Q: What does rev-vdW-DF2 give for Ru(10-11) with adsorbed BH2OC(CH3)(CHC(CH3)(O)) (remark: some starts fell apart, so it may be short-lived)?
A: The shortest bond from adsorbate B to surface Ru is 2.14 Å, the shortest bond from adsorbate H to surface Ru is 1.72 Å, the shortest bond from adsorbate C to surface Ru is 2.18 Å, the shortest bond from adsorbate O to surface Ru is 1.99 Å, the longest B-H bond length within the adsorbate is 1.45 Å and the B-O bond length within the adsorbate is 1.38 Å.